Calculated properties

Calculations on the Si–vacancy complex (Si$_{\mathrm{B}}$–V$_{\mathrm{B}}$) in h-BN (at the measured lattice, charge -2, atom: B with 4 N at 1.54 to 1.63 Å, 2.9 Å from the defect) with HSE06 ΔSCF on r2SCAN geometries (remark: such values missed their lab check, which had only other elements) yield a ΔE$_B$(B 1s) relative to the perfect crystal of -1.65 eV.